First-principles data

When Ta2NbCo9 [P-3m1] is calculated with PET-OMat-S (machine-learned potential) (remark: without LO-TO splitting), the highest optical phonon frequency at Γ is 258 1/cm. When In2GaSb3 [P3m1] is calculated with SevenNet-0 (machine-learned potential) (remark: without LO-TO splitting), the highest optical phonon frequency at Γ is 167 1/cm. When HfNbS4 [P2/m] is calculated with rev-vdW-DF2 (remark: without LO-TO splitting), the highest optical phonon frequency at Γ is 350 1/cm. We ran PET-OMat-S (machine-learned potential) on Nb5V2 [C2/m] (remark: without LO-TO splitting) and found that its highest optical phonon frequency at Γ is 210 1/cm. When Si3C2Ge [I-4m2] is calculated with MACE-MPA-0 (machine-learned potential) (remark: without LO-TO splitting), the highest optical phonon frequency at Γ is 685 1/cm. We ran PET-OMAD-S (machine-learned potential) on Al4CuRu [P4/mmm] (remark: without LO-TO splitting) and found that its highest optical phonon frequency at Γ is 315 1/cm. We ran PET-OMat-S+D3(BJ) (machine-learned potential) on Cl4MgZn [C2/m] (remark: without LO-TO splitting) and found that its highest optical phonon frequency at Γ is 356 1/cm. When GeNi2Si [Pmn2_1] is calculated with MACE-MPA-0 (machine-learned potential) (remark: without LO-TO splitting), the highest optical phonon frequency at Γ is 355 1/cm.